Calculated properties

formula & symmetry & theory & remark & lowest zone-centre optic mode frequency (negative when imaginary) [cm-1] \\
\hline
CrMn2Ga intermetallic & P4/mmm & SevenNet-0 (machine-learned potential) & doubtful: it relaxed to a cell whose proportions differ from the given one's by over 8% & 154.3 \\
V3Mo2Rh intermetallic & P4/mmm & MACE-MPA-0 (machine-learned potential) & - & 97.03 \\
zirconium titanium vanadium nitride (ZrTi2V2N5) & I4/mmm & DFT-PBEsol & - & 118.8 \\
SrMg2Zn2In2 intermetallic & R-3m & DFT-PBEsol & - & 41.62 \\